Simulation summary

SnHfSi2O8 in Imm2, orthorhombic was studied in SevenNet-l3i5 (machine-learned potential) (remark: doubtful: the cell and its end members may not have kept one structure), where its energy of mixing from SnSi3O8 and SnHf3O8 in the Immm structure equals 59.28 meV/atom.